formula & case & functional & remark & isotropic hyperfine coupling constant of ¹⁷⁷Hf [MHz] & axial hyperfine constant b of hafnium-177 with A∥ = a + 2b [MHz] \\
\hline
ferroelectric orthorhombic hafnium(IV) oxide & complex formed by a carbon atom occupying an oxygen lattice site and a vacant oxygen site, charge -1, spin 1/2, on the O site with 3 Hf at a mean 2.10 Å and the O site with 4 Hf at a mean 2.18 Å, about C1 symmetry, nucleus: Hf with 5 O at 2.09 to 2.22 Å and 1 C at 2.10 Å, 3.91 Å from the atom with the most spin & PBEsol on HSE06 geometries & hardly checked against measurements for such a metal; this charge is never the stable one; the electron may be partly the host's own; the orbital term is left out, and may be large; the isotropic part lacks core polarization & 34.6 & 5.71 \\